Simulation summary

| crystal | symmetry | system | theory | remark | result |
|---|---|---|---|---|---|
| potassium sodium cadmium telluride (KNaCdTe2) | #119 | - | DFT-PBEsol | - | frequency of the lowest Γ-point optical mode (negative values denote imaginary frequencies) 50.50 cm⁻¹ |
| Ba2Ag2AsSb | #187 | - | DFT (LDA) | doubtful: it includes the strain energy of another functional's geometry | enthalpy of formation -0.76 eV/atom |
| lithium oxide (LiO8) | #5 | -2.4% biaxial strain in the (001) plane, other dimensions held | OFR2 | - | density of electronic states g(E) within roughly 0.2 eV on either side of the Fermi level 0.252 states/eV per atom |
| Sn3SiO8 | #148 | - | LAK | - | electron effective mass 0.23 mₑ |
| lanthanum yttrium indium sulfide (La3YIn4S12) | #6 | - | DSH | - | calculated band gap 2.83 eV |
| strontium magnesium hydride (SrMg2H6) | #162 | -2.25% biaxial strain in the (11-20) plane, other dimensions held | HISS | - | frequency of the lowest Γ-point optical mode (negative values denote imaginary frequencies) 89.64 cm⁻¹ |
| Ir6Ge2Si | #174 | - | MACE-MPA-0 (machine-learned potential) | - | volume per atom 14.7 A^3/atom |
| hafnium palladium silicide (Hf2PdSi2) | #71 | at 4.5 GPa | HSEsol | - | volume per atom 15.8 A^3/atom |